[HSE06] 4H-SiC, substitutional Be impurity at the C site, C_k site, net magnetic moment 0 μB when the charge is +4 and 1 μB when it is +3 (remark: it has rearranged away from the named sites; an unsure charge correction): configuration coordinate displacement ΔQ for the +4/+3 transition = 1.50 amu^½ Å, ΔR_max between charge states +4 and +3 = 0.17 angstrom
[LAK on r2SCAN geometries] reduced-density amorphous InGaZnO4 (ρ = 5.53 g cm⁻³), Zn atom (bonded to 4 O; to 5 O without the defect; 2.33 Å from the defect) at an O vacancy holding two H (charge +2; as one H on metal and a hydroxyl; the missing O was bonded to 2 In and 2 Zn; nearest metals In at 1.9 Å, In at 2.1 Å, Zn at 2.4 Å, Zn at 3.1 Å and Ga at 3.6 Å) (remark: such values missed their lab check; a learned potential made the glass): QCC C_Q for Zn-67 = -21.4 MHz